Calculated properties

Crystal  Case  Functional  Remark  Result
FSG (SiOF) with 7 at.% F (modeled as Si36F8O68)  reaction Si-O + H2 → Si-H + H-O of one molecule with one Si-O bond, at one Si–O bond (1.62 Å) chosen for its low-lying transition state, where the attacked Si has 1 F and 3 O neighbors and the leaving O has 2 Si neighbors and a bond angle of 122°  r2SCAN+rVV10  the glass is a bond-switching model  calculated E_g(Γ) before the molecule arrives 6.39 eV; calculated Γ-point band gap of the supercell in the pre-reaction complex 6.43 eV; calculated band gap E_g at Γ for the transition structure 6.08 eV; calculated HOMO–LUMO gap of the product cell at Γ 6.41 eV
a-SiCN:H with 39 at.% H (modeled as Si36N22C28H54)  reaction Si-CH3 + H2 → Si-H + CH4 of one molecule with one Si-CH3 bond, 1.86 Å bond selected for a low-energy activated complex, first shell of 3 N and 1 C for the attacked Si, 3 H and 1 Si for the leaving C, Si–C–neighbor angles 109°, 112°, 113°  PBE0-D3(BJ) on r2SCAN+rVV10 geometries  the glass is a bond-switching model  calculated E_g(Γ) before the molecule arrives 5.49 eV; calculated Γ-point band gap of the supercell in the pre-reaction complex 5.57 eV; calculated band gap E_g at Γ for the transition structure 5.46 eV; calculated HOMO–LUMO gap of the product cell at Γ 5.52 eV
GeO2 (amorphous)  reaction Ge-O + H2 → Ge-H + H-O of one molecule with one Ge-O bond, at a typical Ge–O–Ge linkage of 126°, breaking bond 1.74 Å, target Ge bonded to 4 O, leaving O to 2 Ge  PBE0-D3(BJ) on r2SCAN+rVV10 geometries  a learned potential made the glass; reducing the cations instead may be far more favourable  calculated band gap E_g at Γ for the transition structure 5.01 eV; calculated HOMO–LUMO gap of the product cell at Γ 5.77 eV
Si2N2O (amorphous)  reaction Si-N + HF → Si-F + H-N of one molecule with one Si-N bond, attack at Si bearing 2 O and 2 N, on one 1.76 Å bond picked for its low-lying product, the leaving N shared by 3 Si at 116° and 130° to the bond  PBE0-D3(BJ) on r2SCAN+rVV10 geometries  a learned potential made the glass  calculated E_g(Γ) before the molecule arrives 5.38 eV
SiO2 (amorphous)  reaction Si-O + HCl → Si-Cl + H-O of one molecule with one Si-O bond, for cleavage of one 1.63 Å bond selected for a low transition-state energy, where the attacked Si has 4 O neighbors and the departing O has 2 Si neighbors, with an Si–O–Si angle of 122°  PBE0-D3(BJ) on r2SCAN+rVV10 geometries  a learned potential made the glass  calculated E_g(Γ) before the molecule arrives 8.25 eV; calculated Γ-point band gap of the supercell in the pre-reaction complex 7.98 eV; calculated HOMO–LUMO gap of the product cell at Γ 8.07 eV
a-SiC:H with 42 at.% H (modeled as Si40C44H60)  reaction Si-CH3 + HCl → Si-Cl + CH4 of one molecule with one Si-CH3 bond, at one 1.89 Å bond picked for a low product, with the attacked Si bonded to 4 C, and the leaving C to 3 H and 1 Si at angles of 104°, 109° and 122° to the bond  PBE0-D3(BJ) on r2SCAN+rVV10 geometries  the glass is a bond-switching model; the highest of 2 saddles  calculated band gap E_g at Γ for the transition structure 4.33 eV
La2Si2O7 (amorphous)  reaction Si-O + H2O → Si-OH + H-O of one molecule with one Si-O bond, at one 1.62 Å bond selected for low product energy, attacked Si coordinated by 4 O, leaving O by 1 Si and 2 La, its other bonds at 100° and 145° to the breaking bond  PBE0-D3(BJ) on r2SCAN+rVV10 geometries  a learned potential made the glass; a higher saddle may lie on the way  calculated band gap E_g at Γ for the transition structure 6.72 eV
OSG (SiCOH) with two methyl groups per three Si atoms (modeled as Si27C18O45H54)  reaction Si-O + HBr → Si-Br + H-O of one molecule with one Si-O bond, for one representative 1.62 Å Si–O bond, attacked Si coordinated by 3 O and 1 C, leaving O by 2 Si, Si–O–Si angle 150°  PBE0-D3(BJ) on r2SCAN+rVV10 geometries  the glass is a bond-switching model  calculated E_g(Γ) before the molecule arrives 7.91 eV; calculated Γ-point band gap of the supercell in the pre-reaction complex 7.69 eV; calculated band gap E_g at Γ for the transition structure 6.95 eV; calculated HOMO–LUMO gap of the product cell at Γ 7.69 eV
amorphous carbon-doped silicon oxide (SiCOH) with a methyl/Si molar ratio of one third (represented by Si30C10O55H30)  reaction Si-O + H2 → Si-H + H-O of one molecule with one Si-O bond, at a typical Si–O–Si linkage of 164°, breaking bond 1.6 Å, target Si bonded to 4 O, leaving O to 2 Si  PBE0-D3(BJ) on r2SCAN+rVV10 geometries  the glass is a bond-switching model  calculated E_g(Γ) before the molecule arrives 8.00 eV; calculated Γ-point band gap of the supercell in the pre-reaction complex 8.05 eV; calculated band gap E_g at Γ for the transition structure 7.15 eV; calculated HOMO–LUMO gap of the product cell at Γ 7.92 eV
amorphous Ta2O5  reaction Ta-O + HF → Ta-F + H-O of one molecule with one Ta-O bond, at one 1.9 Å bond picked as typical, with the attacked Ta bonded to 6 O, and the leaving O to 3 Ta at angles of 125° and 140° to the bond  PBE0-D3(BJ) on r2SCAN+rVV10 geometries  a learned potential made the glass  calculated E_g(Γ) before the molecule arrives 5.52 eV
amorphous AlN  reaction Al-N + HBr → Al-Br + H-N of one molecule with one Al-N bond, at one 1.86 Å bond picked for a low transition state, with the attacked Al bonded to 4 N, and the leaving N to 4 Al at angles of 86°, 107° and 162° to the bond  PBE0-D3(BJ) on r2SCAN+rVV10 geometries  a learned potential made the glass  calculated E_g(Γ) before the molecule arrives 4.21 eV
amorphous SiBCN containing 8 atomic percent hydrogen (modeled as Si28B24N54C8H10)  reaction Si-N + HF → Si-F + H-N of one molecule with one Si-N bond, one site chosen for a low TS energy: bond length 1.8 Å, Si under attack bound to 3 N and 1 C, departing N bound to 3 Si at 100° and 107° from the bond  PBE0-D3(BJ) on r2SCAN+rVV10 geometries  the glass is a bond-switching model; this glass's gap and easiest reactions may be those of defects  calculated E_g(Γ) before the molecule arrives 4.30 eV; calculated Γ-point band gap of the supercell in the pre-reaction complex 4.35 eV
a-SiN:H with 20 at.% H (Si44N62H26 model)  reaction Si-H + H2O → Si-OH + H2 of one molecule with one Si-H bond, local environment of one 1.48 Å bond selected for an energetically low transition state: target Si linked to 1 H and 3 N, outgoing H to 1 Si  r2SCAN+rVV10  the glass is a bond-switching model  calculated E_g(Γ) before the molecule arrives 4.00 eV; calculated Γ-point band gap of the supercell in the pre-reaction complex 4.06 eV; calculated band gap E_g at Γ for the transition structure 4.16 eV; calculated HOMO–LUMO gap of the product cell at Γ 3.98 eV
SrTiO3 (amorphous)  reaction Sr-O + H2O → Sr-OH + H-O of one molecule with one Sr-O bond, at one 2.41 Å bond picked for a low product, with the attacked Sr bonded to 7 O, and the leaving O to 1 Ti and 3 Sr at angles of 98°, 112° and 116° to the bond  PBE0-D3(BJ) on r2SCAN+rVV10 geometries  a learned potential made the glass  calculated E_g(Γ) before the molecule arrives 5.65 eV; calculated Γ-point band gap of the supercell in the pre-reaction complex 5.62 eV
amorphous sp² network of BN  reaction B-N + NH3 → B-NH2 + H-N of one molecule with one B-N bond, one typical bond, r = 1.46 Å, θ(B–N–B) = 106°/128° to it, nearest neighbors of attacked B: 3 N, of leaving N: 3 B  PBE0-D3(BJ) on r2SCAN+rVV10 geometries  the glass is a bond-switching model  calculated E_g(Γ) before the molecule arrives 4.03 eV; calculated HOMO–LUMO gap of the product cell at Γ 4.20 eV
MgSiO3 (amorphous)  reaction Si-O + HF → Si-F + H-O of one molecule with one Si-O bond, one site chosen for a low-lying TS, bond length 1.59 Å, attacked Si neighbors: 4 O, leaving O neighbors: 1 Si + 2 Mg, angles to the bond: 90°, 135°  PBE0-D3(BJ) on r2SCAN+rVV10 geometries  a learned potential made the glass; the highest of 2 saddles; the attacked bond doesn't fully break  calculated band gap E_g at Γ for the transition structure 6.16 eV
phosphosilicate glass with one P to eight Si (modelled as Si32P4O74)  reaction P-O + H2O → P-OH + H-O of one molecule with one P-O bond, at one 1.59 Å bond picked as typical, with the attacked P bonded to 4 O, and the leaving O to 2 P at an angle of 133° to the bond  PBE0-D3(BJ) on r2SCAN+rVV10 geometries  the glass is a bond-switching model; the highest of 2 saddles; the H passes by way of another atom; a higher saddle may lie on the way  calculated band gap E_g at Γ for the transition structure 7.18 eV
Si4O5N2 (amorphous)  reaction Si-N + NH3 → Si-NH2 + H-N of one molecule with one Si-N bond, one typical bond, r = 1.71 Å, θ(Si–N–Si) = 113°/129° to it, nearest neighbors of attacked Si: 4 N, of leaving N: 3 Si  PBE0-D3(BJ) on r2SCAN+rVV10 geometries  a learned potential made the glass  calculated E_g(Γ) before the molecule arrives 6.07 eV; calculated Γ-point band gap of the supercell in the pre-reaction complex 5.87 eV
amorphous ZrO2  reaction Zr-O + H2O → Zr-OH + H-O of one molecule with one Zr-O bond, at one 2.01 Å bond picked for a low transition state, with the attacked Zr bonded to 7 O, and the leaving O to 2 Zr at an angle of 150° to the bond  PBE0-D3(BJ) on r2SCAN+rVV10 geometries  a learned potential made the glass  calculated E_g(Γ) before the molecule arrives 6.01 eV; calculated Γ-point band gap of the supercell in the pre-reaction complex 5.77 eV
SnO2 (amorphous)  reaction Sn-O + HF → Sn-F + H-O of one molecule with one Sn-O bond, one typical bond, r = 2.02 Å, θ(Sn–O–Sn) = 123°/139° to it, nearest neighbors of attacked Sn: 6 O, of leaving O: 3 Sn  PBE0-D3(BJ) on r2SCAN+rVV10 geometries  a learned potential made the glass  calculated E_g(Γ) before the molecule arrives 3.08 eV
Al2SiO5 (amorphous)  reaction Si-O + NH3 → Si-NH2 + H-O of one molecule with one Si-O bond, single representative site, bond length 1.61 Å, bond angle 150° at the leaving O, nearest neighbors 4 O for the attacked Si and 1 Si and 1 Al for the leaving O  PBE0-D3(BJ) on r2SCAN+rVV10 geometries  a learned potential made the glass; the highest of 2 saddles; the attacked bond doesn't fully break; a higher saddle may lie on the way  calculated band gap E_g at Γ for the transition structure 6.21 eV
InGaZnO4 (amorphous)  reaction In-O + H2O → In-OH + H-O of one molecule with one In-O bond, for one 2.19 Å In–O linkage taken as typical, its attacked In having 6 bonds to O and its outgoing O bridging 4 In at 108°, 112° and 139° to the linkage  PBE0-D3(BJ) on r2SCAN+rVV10 geometries  a learned potential made the glass  calculated E_g(Γ) before the molecule arrives 3.42 eV; calculated Γ-point band gap of the supercell in the pre-reaction complex 3.43 eV
Zn2SiO4 (amorphous)  reaction Zn-O + H2O → Zn-OH + H-O of one molecule with one Zn-O bond, attack at the Zn of one ZnO4 unit, on a typical 1.9 Å bond whose leaving O is linked to 1 Si and 2 Zn at 113° and 119° to it  r2SCAN+rVV10  a learned potential made the glass  calculated E_g(Γ) before the molecule arrives 2.74 eV; calculated Γ-point band gap of the supercell in the pre-reaction complex 2.55 eV
amorphous SiOCN containing 11 atomic percent hydrogen (modeled as Si40O40N18C10H14)  reaction Si-N + NH3 → Si-NH2 + H-N of one molecule with one Si-N bond, at one 1.75 Å bond picked for a low transition state and for a low product, with the attacked Si bonded to 2 O and 2 N, and the leaving N to 3 Si at angles of 125° and 126° to the bond  r2SCAN+rVV10  the glass is a bond-switching model  calculated E_g(Γ) before the molecule arrives 4.34 eV; calculated Γ-point band gap of the supercell in the pre-reaction complex 4.34 eV; calculated band gap E_g at Γ for the transition structure 4.32 eV; calculated HOMO–LUMO gap of the product cell at Γ 4.37 eV
B- and P-doped silica glass with B:P:Si = 3:2:14 (simulated as Si28B6P4O75)  reaction Si-O + HF → Si-F + H-O of one molecule with one Si-O bond, for cleavage of one 1.63 Å bond selected for a low transition-state energy, where the attacked Si has 4 O neighbors and the departing O has 2 Si neighbors, with an Si–O–Si angle of 126°  PBE0-D3(BJ) on r2SCAN+rVV10 geometries  the glass is a bond-switching model  calculated E_g(Γ) before the molecule arrives 7.73 eV; calculated Γ-point band gap of the supercell in the pre-reaction complex 7.81 eV; calculated HOMO–LUMO gap of the product cell at Γ 7.70 eV
a-Si:H with 10 at.% H (H12Si108 model)  reaction Si-Si + NH3 → Si-NH2 + H-Si of one molecule with one Si-Si bond, at one representative 2.36 Å bond, attacked Si coordinated to 4 Si, leaving Si coordinated to 4 Si at 88°, 102° and 111° to that bond  PBE0-D3(BJ) on r2SCAN+rVV10 geometries  a learned potential made the glass; the search may have missed a lower form  calculated HOMO–LUMO gap of the product cell at Γ 1.39 eV
organosilicate glass (SiCOH) with one methyl group to each Si (modelled as Si22C22O33H66)  reaction Si-O + HCl → Si-Cl + H-O of one molecule with one Si-O bond, at one 1.64 Å bond picked for a low transition state, with the attacked Si bonded to O at 1.61, O at 1.64, O at 1.64 and C at 1.84 Å, and the leaving O to 2 Si at an angle of 127° to the bond  PBE0-D3(BJ) on r2SCAN+rVV10 geometries  the glass is a bond-switching model  calculated E_g(Γ) before the molecule arrives 7.60 eV; calculated Γ-point band gap of the supercell in the pre-reaction complex 7.74 eV; calculated band gap E_g at Γ for the transition structure 7.40 eV; calculated HOMO–LUMO gap of the product cell at Γ 7.70 eV
SiCO glass without hydrogen (carbon content 9 at.%, represented by Si42C10O64)  reaction Si-O + HF → Si-F + H-O of one molecule with one Si-O bond, attack on Si bonded to 3 O and 1 C, cleaving one 1.7 Å bond to O that bridges 2 Si at 125°, site chosen for low TS energy  PBE0-D3(BJ) on r2SCAN+rVV10 geometries  the glass is a bond-switching model  calculated E_g(Γ) before the molecule arrives 7.16 eV; calculated Γ-point band gap of the supercell in the pre-reaction complex 7.13 eV; calculated band gap E_g at Γ for the transition structure 7.20 eV; calculated HOMO–LUMO gap of the product cell at Γ 7.42 eV
Na2Si2O5 (amorphous)  reaction Si-O + H2O → Si-OH + H-O of one molecule with one Si-O bond, at one 1.67 Å bond selected for low product energy, attacked Si coordinated by 4 O, leaving O by 2 Si and 1 Na, its other bonds at 92° and 150° to the breaking bond  PBE0-D3(BJ) on r2SCAN+rVV10 geometries  a learned potential made the glass  calculated E_g(Γ) before the molecule arrives 6.20 eV; calculated Γ-point band gap of the supercell in the pre-reaction complex 6.20 eV; calculated band gap E_g at Γ for the transition structure 5.41 eV; calculated HOMO–LUMO gap of the product cell at Γ 6.11 eV
a-SiCN:H with 21 at.% H (modeled as Si46N32C26H28)  reaction Si-N + H2O → Si-OH + H-N of one molecule with one Si-N bond, at one 1.79 Å bond picked for a low transition state and for a low product, with the attacked Si bonded to 1 H and 3 N, and the leaving N to 3 Si at angles of 89° and 120° to the bond  PBE0-D3(BJ) on r2SCAN+rVV10 geometries  the glass is a bond-switching model; this glass's gap and easiest reactions may be those of defects; the highest of 2 saddles  calculated band gap E_g at Γ for the transition structure 3.07 eV
CaMgSi2O6 (amorphous)  reaction Si-O + H2O → Si-OH + H-O of one molecule with one Si-O bond, for one 1.61 Å Si–O bond chosen for a low-energy transition state, attacked Si bonded to 4 O, leaving O bonded to 1 Si and 3 Ca at 94°, 105° and 136° to that bond  r2SCAN+rVV10  a learned potential made the glass  calculated E_g(Γ) before the molecule arrives 4.73 eV; calculated Γ-point band gap of the supercell in the pre-reaction complex 4.74 eV
TiO2 (amorphous)  reaction Ti-O + HF → Ti-F + H-O of one molecule with one Ti-O bond, for cleavage of one 1.78 Å bond selected for a low transition-state energy, where the attacked Ti has 5 O neighbors and the departing O has 2 Ti neighbors, with an Ti–O–Ti angle of 131°  PBE0-D3(BJ) on r2SCAN+rVV10 geometries  a learned potential made the glass  calculated E_g(Γ) before the molecule arrives 4.96 eV; calculated Γ-point band gap of the supercell in the pre-reaction complex 4.95 eV